formula & symmetry & system & method & remark & result \\
\hline
ScSb (scandium antimonide) & P6$_3$/mmc & started as NiAs type & vdW-DF2 & - & density of states within about 0.2 eV of the Fermi energy 0.236 states/eV per atom; Fermi velocity averaged over the Fermi surface 4.079 10⁵ m/s; VRH shear modulus G 36.29 GPa; Young's modulus (Voigt–Reuss–Hill average) 89.65 GPa; relative energy (rocksalt phase = 0) -12.56 meV per atom; Voigt-Reuss-Hill Poisson ratio ν$_{VRH}$ 0.235 \\
Zr$_2$AuGa$_3$ & R$\bar{3}$m & - & MN12-SX & - & density of states within about 0.2 eV of the Fermi energy 0.318 states/eV per atom \\
PdOF3 & C2/m & - & MS1 & - & density of states within about 0.2 eV of the Fermi energy 0.929 states/eV per atom \\
ordered K$_2$Au$_2$Sn$_{0.5}$Ge$_{0.5}$ & C2 & on the lattice of K4Au4SnPb & AM05 & - & density of states within about 0.2 eV of the Fermi energy 0.270 states/eV per atom \\
Hf$_3$Ge$_2$ & P4/mbm & at 10 GPa & MS-PBEl & - & density of states within about 0.2 eV of the Fermi energy 0.659 states/eV per atom \\
LiYbPb & P-6m2 & - & DFT-PBEsol & - & density of states within about 0.2 eV of the Fermi energy 0.367 states/eV per atom \\
TiCo$_2$Al$_2$ & R3m & -3% uniaxial strain along [0001], other dimensions held & DFT-r2SCAN & - & density of states within about 0.2 eV of the Fermi energy 0.801 states/eV per atom; spin polarization ratio near the Fermi energy -37.53 %; largest on-site spin moment 0.987 μ_B \\
antiperovskite La$_3$InN & - & - & WC+SOC & - & density of states within about 0.2 eV of the Fermi energy 0.540 states/eV per atom \\
Sc$_2$PdSb$_3$ & P$\bar{4}$m2 & +1.5% biaxial strain in the (001) plane & SCAN+rVV10 & - & density of states within about 0.2 eV of the Fermi energy 0.655 states/eV per atom; average in-plane stress (tensile positive) 1.924 GPa \\
HfTiVS6 & P3m1 & on the lattice of HfTiVSe6 & rev-vdW-DF2 & - & density of states within about 0.2 eV of the Fermi energy 0.313 states/eV per atom; spin polarization ratio near the Fermi energy 84.58 %; largest on-site spin moment 1.139 μ_B \\
HfNi$_5$As & P4/mmm & - & DFT-r2SCAN & - & density of states within about 0.2 eV of the Fermi energy 0.477 states/eV per atom \\
GeCPb$_6$ & Cmm2 & - & LAK & doubtful & density of states within about 0.2 eV of the Fermi energy 0.293 states/eV per atom \\
Ba$_2$Pb$_2$As$_2$O & I4/mmm & on the lattice of Ba2Ca2As2O & DFT (LDA) & - & density of states within about 0.2 eV of the Fermi energy 0.110 states/eV per atom \\
Ti4Ge3O & Cmmm & - & PBEsol+U & - & density of states within about 0.2 eV of the Fermi energy 0.618 states/eV per atom \\
Cs2CuNiCl6 & P-3m1 & - & WC & - & density of states within about 0.2 eV of the Fermi energy 0.545 states/eV per atom; spin polarization ratio near the Fermi energy -87.41 %; largest on-site spin moment 1.491 μ_B \\
CeAuOS & Cmme & - & OFR2 & doubtful: the run may have ended in a false, metastable or unconverged electronic or spin state & density of states within about 0.2 eV of the Fermi energy 1.080 states/eV per atom; spin polarization ratio near the Fermi energy 86.37 %; largest on-site spin moment 0.789 μ_B \\
Rh3NiAl6 & Amm2 & at 4 GPa & rev-vdW-DF2 & - & density of states within about 0.2 eV of the Fermi energy 0.438 states/eV per atom \\
Ag4AuSnSb2 & P-4m2 & - & DFT-PBEsol & - & density of states within about 0.2 eV of the Fermi energy 0.318 states/eV per atom \\
CaCu$_3$PdZn$_2$ & Fmm2 & +1.6% biaxial strain in the (001) plane, other dimensions held & vdW-DF & doubtful & density of states within about 0.2 eV of the Fermi energy 0.356 states/eV per atom \\
Ni2In & Cmcm & - & DFT-PBEsol & - & density of states within about 0.2 eV of the Fermi energy 0.708 states/eV per atom \\
Hf$_4$Co$_3$Au & Pm & on the lattice of Hf4Pt3Au & r2SCAN+rVV10 & - & density of states within about 0.2 eV of the Fermi energy 0.802 states/eV per atom \\
Rb$_2$Sc$_2$Bi$_2$Se & I4/mmm & - & PBEsol+SOC & - & density of states within about 0.2 eV of the Fermi energy 0.226 states/eV per atom \\
Y3C2 & R-3m & - & r2SCAN-L & - & density of states within about 0.2 eV of the Fermi energy 0.299 states/eV per atom \\
Sc4FePt & P4/mmm & - & DFT-r2SCAN & - & density of states within about 0.2 eV of the Fermi energy 0.710 states/eV per atom \\